Computed values

Crystal & Symmetry & System & Functional & Result \\
\hline
CuGa4IrY2 & Amm2, No. 38 & - & r2SCAN & calculated band gap 0.00 eV \\
CdCsLuTe3 & Cmcm, No. 63 & - & r2SCAN+rVV10 & EFG Vzz (Cs) 3.83 ×10²¹ V/m²; EFG asymmetry parameter η at the Cs site 0.18; Cs NQCC (absolute value) 0.318 MHz; Cs NQR frequency ν_NQR (highest line) 0.068 MHz; EFG Vzz (Lu) 9.75 ×10²¹ V/m²; EFG asymmetry parameter η at the Lu site 0.09 \\
GeRuY & I4/mmm, No. 139 & 99Ru Mössbauer spectroscopy & r2SCAN & Ru Mössbauer shift δ (w.r.t. Ru metal) -0.30 mm/s; electric quadrupole interaction parameter eQV_zz for ruthenium 0.35 mm/s; EFG Vzz (Ru) 4.48 ×10²¹ V/m²; EFG asymmetry parameter η at the Ru site 0.02 \\
EuPb3 & Pm-3m, No. 221 & - & r2SCAN & absorption cross section per unit volume of a small sphere in water from 400 to 700 nm 12 μm²/μm³; absorption cross section per unit volume of a small sphere in water from 700 to 1350 nm 2.0 μm²/μm³ \\
4H-BaMnO2 & - & - & r2SCAN & Néel temperature TN 393 K; mean-field ordering temperature 1040 K; Weiss temperature θW -980 K; total magnon bandwidth W_mag 129 meV; max. magnon speed 39 km/s; lowest magnon velocity 21 km/s \\
AlScZr & P4/nmm, No. 129 & - & r2SCAN & Zr NQCC (absolute value) 2.26 MHz; Zr NQR frequency ν_NQR (highest line) 0.678 MHz; EFG Vzz (Al) -2.15 ×10²¹ V/m²; EFG asymmetry parameter η at the Al site 0.00; Al NQCC (absolute value) 7.60 MHz; Al NQR frequency ν_NQR (highest line) 2.28 MHz \\
ClLuO3Ti & C2/m, No. 12 & - & r2SCAN & electron occupation of the 5d subshell per lutetium atom 1.2; DOS-weighted average of E − E_VBM over occupied Lu 5d states -2.42 eV; electron occupation of the 4f subshell per lutetium atom 14; DOS-weighted average of E − E_VBM over occupied Lu 4f states -1.82 eV; electron occupation of the 3d subshell per titanium atom 1.9; DOS-weighted average of E − E_VBM over occupied Ti 3d states -2.92 eV \\
ScMgSn & P63/mmc & - & r2SCAN & mean atoms-in-molecules (AIM) basin volume for Sc 14.6 Å³; mean atoms-in-molecules (AIM) basin volume for Mg 6.9 Å³; mean atoms-in-molecules (AIM) basin volume for Sn 44.4 Å³ \\
half-Heusler BiLiMg & - & - & r2SCAN+rVV10 & formation energy per atom -0.53 eV atom⁻¹ \\
Nb3TaZr & Cmcm, No. 63 & - & r2SCAN & spectral reflectance R(λ) at 450 nm 51 %; spectral reflectance R(λ) at 550 nm 46 %; spectral reflectance R(λ) at 633 nm 57 %; spectral reflectance R(λ) at 650 nm 61 % \\
CuHfIrSn & F-43m, No. 216 & - & r2SCAN & electron occupation of the 5d subshell per hafnium atom 3.2; DOS-weighted average of E − E_VBM over occupied Hf 5d states -3.05 eV; electron occupation of the 5d subshell per iridium atom 8.1; DOS-weighted average of E − E_VBM over occupied Ir 5d states -3.19 eV; electron occupation of the 3d subshell per copper atom 9.8; DOS-weighted average of E − E_VBM over occupied Cu 3d states -3.45 eV \\
Fe3Pt & Pmmm & - & r2SCAN & DOS(EF) (with SOC) 0.56 per eV per atom; E_coh (SOC) 4.91 eV atom⁻¹ \\
LiBeB14 & Imma & - & r2SCAN & mean atoms-in-molecules (AIM) basin volume for Li 3.5 Å³; mean atoms-in-molecules (AIM) basin volume for Be 1.7 Å³; mean atoms-in-molecules (AIM) basin volume for B 8.1 Å³ \\
GdO8TlW2 & P-3m1, No. 164 & - & r2SCAN & mean atomic volume 19.9 Å³ per atom \\
Be22Re & Fd-3m, No. 227 & - & r2SCAN & mean atoms-in-molecules (AIM) basin volume for Re 56.7 Å³; mean atoms-in-molecules (AIM) basin volume for Be 3.6 Å³ \\
AuNiSe4 & P2/m, No. 10 & - & r2SCAN & absolute value of the spin moment μS at the Ni site (SOC included) 0.87 μ_B; net spin moment with SOC 1.01 μB per formula unit \\